DFT results

r2SCAN run on MnCo (P-3m1) finished: computed band gap = 0.00 eV
BEEF-vdW run on Cs2Rh2NiS4, (110) film, about 8 Å thick (on the ordered crystal's own axes), with Se for the outermost S finished: computed band gap = 0.00 eV
HISS run on Bi2Sb2Ga2Te9 (C2/m, monoclinic), sheet, 2 ML finished: computed band gap = 0.56 eV
optB88-vdW run on TaVMoC2(11-20) surface (R3m, rhombohedral), 6.0 Å thick film finished: computed band gap = 0.00 eV